(001)-oriented Ag₂BaGeS₄ surface [I222], 4.0 Å slab by DFT-HSE06 → CBM depth below vacuum 3.11 eV
KTaN2 [I-42d], (110) surface, 4.1 Å film by SCAN+rVV10 → CBM depth below vacuum 2.70 eV
zinc telluride (ZnTe) [Pmmn], (010)-oriented surface, 6.6 Å slab by BEEF-vdW → CBM depth below vacuum 3.92 eV [experimental value: ZnTe (F-43m): electron affinity 3.5 eV (300 K)]
SrBiO2Br [P21/m], (010) surface, 10.6 Å film by DFT-r2SCAN → CBM depth below vacuum 1.90 eV
(100)-oriented ordered Cd₀.₈Zn₀.₂S₀.₂Te₀.₈ surface [Imm2], 4.4 Å slab by vdW-DF3-opt1 → CBM depth below vacuum 3.87 eV
(11-20)-oriented AlF₆LiRb₂ surface [P-3m1], 5.9 Å slab by sX-LDA → CBM depth below vacuum 1.43 eV
CsScGeBr6 [P312], (11-20) surface, 3.5 Å film by DFT-PBEsol → CBM depth below vacuum 3.36 eV
(001)-oriented wolframite-type nickel molybdate surface, 9.7 Å slab by DFT-HSE06 (remark: not the ground state) → CBM depth below vacuum 5.05 eV
(100)-oriented As₂BaCdSr surface [Cmc2₁], 9.0 Å slab by DFT-HSE06 → CBM depth below vacuum 2.80 eV
SiTe₃Y, two-dimensional (2D) nanosheet by DFT (LDA) → CBM depth below vacuum 4.94 eV
S₅Se₅Sn₄Ti [Cm], two-dimensional (2D) nanosheet, 2L by HSE06+D3(BJ) (remark: doubtful) → CBM depth below vacuum 5.50 eV
(11-20)-oriented BaBrPSr surface [R3m], 6.8 Å slab by PBEsol+D3(BJ) → CBM depth below vacuum 2.43 eV
(100)-oriented AgBaFSe surface [P4/nmm], 8.6 Å slab by DFT-r2SCAN → CBM depth below vacuum 2.24 eV
magnesium molybdate (MgMoO₄) [C2/c], two-dimensional (2D) nanosheet, 2L by rVV10 → CBM depth below vacuum 5.20 eV
F₄GeMg [P1], two-dimensional (2D) nanosheet, 2L by r2SCAN+rVV10 → CBM depth below vacuum 2.01 eV
(11-20)-oriented Ag₂CaS₂ surface [P-3m1], 4.1 Å slab by DFT-r2SCAN → CBM depth below vacuum 3.29 eV
GeS₆Sn₅, two-dimensional (2D) nanosheet by DFT-PBEsol (remark: doubtful) → CBM depth below vacuum 3.16 eV
(010)-oriented PbSSeSn surface [P2₁/m], 8.4 Å slab by DFT-PBEsol → CBM depth below vacuum 3.57 eV
Sn2Ge3Te5 [Cm], (010) surface, 8.5 Å film by vdW-DF-cx → CBM depth below vacuum 3.94 eV
(100)-oriented As₂In₃P surface [Imm2], 8.5 Å slab by LAK → CBM depth below vacuum 3.84 eV
RbCdGeAs2 [P-1], (110) surface, 12.5 Å film by DFT (LDA) → CBM depth below vacuum 3.12 eV
(010)-oriented ordered Sn₀.₅Ge₀.₅Se₀.₅Te₀.₅ surface [R3m], 10.4 Å slab by DFT-PBEsol → CBM depth below vacuum 4.18 eV
W2SnS4Se2, neutral Sn-on-Se antisite (8-fold site) in a sheet, 27-atom cell by LAK (remark: doubtful) → CBM depth below vacuum 4.91 eV
(100)-oriented perovskite GaO₃Y surface, 11.1 Å slab by DFT-r2SCAN → CBM depth below vacuum 3.11 eV
(010)-oriented Ba₆PtS₅ surface [C2/m], 13.4 Å slab by r2SCAN+rVV10 → CBM depth below vacuum 1.92 eV
I₂SSb₂Se [Pm], two-dimensional (2D) nanosheet, 2L by PBEsol+D3(BJ) (remark: doubtful) → CBM depth below vacuum 4.57 eV
(100)-oriented ordered Cd₀.₂Hg₀.₄Zn₀.₄Te surface [I-4m2], 6.7 Å slab by DFT (LDA) → CBM depth below vacuum 3.88 eV
manganese disulfide (MnS₂), two-dimensional (2D) nanosheet by r2SCAN+rVV10 → CBM depth below vacuum 5.44 eV
(110)-oriented ordered Ge₀.₇₅Si₀.₂₅ surface [P2₁/m], film thickness: 10.1 Å, termination: H by DFT-r2SCAN → CBM depth below vacuum 3.25 eV
INpO [P4/nmm], two-dimensional (2D) nanosheet, 3L by LDA+U → CBM depth below vacuum 3.61 eV
orthorhombic silicon diarsenide, two-dimensional (2D) nanosheet, 2L by r2SCAN+D3(BJ) → CBM depth below vacuum 3.90 eV
Ge₂MgO₆Sn [R3], two-dimensional (2D) nanosheet, 2L by DFT-PBEsol (remark: doubtful) → CBM depth below vacuum 2.67 eV